Computed values

PBE predicts that the (001) surface of Fe-Ni compound Fe2Ni3 (space group No. 71) (12.6 Å film) has a specific surface energy of 2.3 J m-2.

PBE predicts that the (111) surface of fcc Ti (9.5 Å film) has a specific surface energy of 1.8 J m-2. Measurements on Ti (P63/mmc) find a mean surface energy of 1.7 J/m².

PET-MAD-S 1.6 (machine-learned potential) predicts that the (11-20) surface of delta-WN (7.1 Å film) has a specific surface energy of 2.0 J m-2.

PBE gives the (110) surface of ordered Hf0.5Ti0.5N (space group No. 123) (4.4 Å film) (remark: doubtful: it includes the strain energy of another functional's geometry) a specific surface energy of 1.3 J m-2.

MACE-MPA-0 (machine-learned potential) gives the (100) surface of TiSiO4 (space group No. 12) (8.9 Å film) a specific surface energy of 0.8 J m-2.

PBE gives the (010) surface of lithium gallium aluminum oxide (Li2GaAlO4) (space group No. 12) (5.8 Å film) a specific surface energy of 1.5 J m-2.

PW91 gives the (001) surface of B1 AgCl (16.3 Å film) a specific surface energy of 0.2 J m-2.

PET-OMAD-S (machine-learned potential) predicts that the (10-10) surface of 3R-CuRhO2 (4.4 Å film) has a specific surface energy of 1.1 J m-2.